OsZrP (P-62m, #189), H_i by r2SCAN meta-GGA → change of the cell's net moment with one H atom added 0.00 μB
BiVO4 (Pbcn) by r2SCAN meta-GGA → bulk modulus 89 GPa [measured: BiVO4 (C2/c): bulk modulus = 150 GPa]
ZnAuPd6 (Fm-3m, #225) by DFT (PBEsol) → density 12.75 g/cm³, energy above competing phases 11 meV/atom, states at Fermi level 1.00 per eV per atom
ZrTaSb (I4/mmm) by DFT (PBEsol) → net magnetic moment 0.00 μB per atom
AsS2 (P2_1, #4) by evGW0 from r2SCAN → least direct gap by evGW0 2.51 eV
LaCo4B (P6/mmm), (11-20) surface by r2SCAN meta-GGA → work function 3.67 eV
Zn2FeTi2SbP6O24 (P1, #1) by r2SCANh → band gap by r2SCANh 0.50 eV, excess of the least direct gap over the band gap by r2SCANh 0.00 eV
(0001) AlPtTi surface (P6_3/mmc, #194) by RPBE → adsorption energy of CO by RPBE -1.20 eV
AlIn2N3 (Cmc2_1, #36), C_i by r2SCAN meta-GGA → volume that one added C atom takes up 15.3 Å³, change of the cell's net moment with one C atom added 1.93 μB
Sn24TiGe7O40 (P1, #1) by r2SCANh → calculated band gap 2.41 eV
Fe5GeB2 (I4/mcm), (100) surface, slab: large by RPBE → adsorption energy of F by RPBE -1.197 eV
Y5GeTe5 (C2/m, #12) by r2SCAN+rVV10 → formation energy -1.60 eV per atom
(1 1 0) Sc2Ba2O5 surface (Pbam, #55) by r2SCAN+rVV10 → surface energy 0.99 J/m²
GaBa (R-3m, #166) by r2SCAN meta-GGA → density 4.36 g/cm³, energy above competing phases 6 meV/atom, cohesive energy 2.92 eV/atom, states at Fermi level 0.30 per eV per atom
Bi2Se3 (C2/m) by r2SCAN+rVV10 → formation energy -0.38 eV per atom [measured: Bi2Se3 (R-3m): formation enthalpy = -139.95 kJ/mol]
Mo7CrBr16Cl8 (Cm, #8) by r2SCAN+U+rVV10 → volume 28.3 Å³ per atom